First-principles data

[r2SCAN] Al3In3P2N3Sb in Pmm2, no. 25, +0.5% (100) biaxial strain: lattice constant a = 3.904 Å, lattice constant b = 10.44 Å, lattice constant c = 5.427 Å, density = 4.891 g/cm³, mean distance to the nearest neighbour = 2.153 Å, shortest distance from Sb to its first shell of neighbours = 2.569 Å
[r²SCAN+D3(BJ)] Ta4Te7S in Pm, +4.5% biaxial strain in the (001) plane: lattice constant a = 6.578 Å, lattice constant b = 3.803 Å, lattice constant c = 13.38 Å, density = 8.295 g/cm³, mean distance to the nearest neighbour = 2.730 Å, shortest distance from Ta to its first shell of neighbours = 2.460 Å
[r2SCAN] In3GaAs2Sb2 in Pmm2, -1% uniaxial strain along [010]: lattice constant a = 4.392 Å, lattice constant b = 4.370 Å, lattice constant c = 12.56 Å, density = 5.565 g/cm³, mean distance to the nearest neighbour = 2.650 Å, shortest distance from As to its first shell of neighbours = 2.557 Å
[r2SCAN] SC16 gallium arsenide, under uniaxial strain of -4.5% in the [111] direction: lattice constant a = 6.906 Å, density = 5.847 g/cm³, mean distance to the nearest neighbour = 2.406 Å, shortest distance from As to its first shell of neighbours = 2.388 Å, longest distance from As to its first shell of neighbours = 2.510 Å, mean transverse strain = 1.000 %; vs experimental value: unstrained GaAs (zincblende, F-43m): density = 5.32 g/cm³ (300 K)
[r²SCAN+rVV10] TiSnS2Se2 in P-3m1, no. 164: lattice constant a = 3.637 Å, lattice constant c = 11.98 Å, density = 4.703 g/cm³, mean distance to the nearest neighbour = 2.569 Å
[r2SCAN] Ag2CoSiTe4 in I-42m: lattice constant a = 6.034 Å, lattice constant c = 12.85 Å, density = 5.772 g/cm³, mean distance to the nearest neighbour = 2.616 Å, shortest distance from Si to its first shell of neighbours = 2.558 Å, longest distance from Si to its first shell of neighbours = 2.558 Å
[r2SCAN] ordered Ba0.5Sr0.5ZnSn in P-3m1, no. 164, -2.4% (0001) biaxial strain: lattice constant a = 4.543 Å, lattice constant c = 9.773 Å, density = 5.637 g/cm³, mean distance to the nearest neighbour = 2.940 Å, shortest distance from Zn to its first shell of neighbours = 2.623 Å, longest distance from Zn to its first shell of neighbours = 2.623 Å
[HSE06] C4H7BrINTe2 in Cc, no. 9, at p = 6 GPa: lattice constant a = 16.20 Å, lattice constant b = 5.782 Å, lattice constant c = 11.72 Å, density = 4.277 g/cm³, mean distance to the nearest neighbour = 1.443 Å, shortest distance from I to its first shell of neighbours = 2.724 Å
[HSE06+D3] LiAg2PCl6 in R3, -1% biaxial strain in the (0001) plane: lattice constant a = 7.060 Å, lattice constant c = 22.89 Å, density = 2.351 g/cm³, mean distance to the nearest neighbour = 2.196 Å, shortest distance from Cl to its first shell of neighbours = 2.022 Å, longest distance from Cl to its first shell of neighbours = 2.562 Å
[PBEsol] Co-Ru-Ag-Cu compound Co3RuAg6Cu6 in Pm, no. 6: lattice constant a = 4.638 Å, lattice constant b = 2.657 Å, lattice constant c = 17.50 Å, density = 10.10 g/cm³, mean distance to the nearest neighbour = 2.600 Å, β of the conventional cell = 95.05 °
[HSE06] ordered K0.5Rb2.5AgBr2 in C2/m, no. 12, under uniaxial strain of -0.75% in the [100] direction: lattice constant a = 8.576 Å, lattice constant b = 15.13 Å, lattice constant c = 8.661 Å, density = 3.147 g/cm³, mean distance to the nearest neighbour = 3.464 Å, shortest distance from Rb to its first shell of neighbours = 3.449 Å
[PBEsol] HgGeTe in C2/m, no. 12, at p = 1 GPa: lattice constant a = 19.04 Å, lattice constant b = 3.994 Å, lattice constant c = 4.366 Å, density = 8.020 g/cm³, mean distance to the nearest neighbour = 2.818 Å, shortest distance from Hg to its first shell of neighbours = 2.882 Å